Simulation summary

DFT-r2SCAN gives IrRhNb6 (Pm-3, cubic) a V/N of 17.1 Å^3/atom. r²SCAN+U predicts that Mn19O20 (I222, orthorhombic) has a maximum on-site magnetic moment of 4.01 Bohr magnetons, a saturation magnetisation μ_0M_s of 0.07 T and an energy by which FM order is favored over the best competing order of -140 meV per magnetic atom.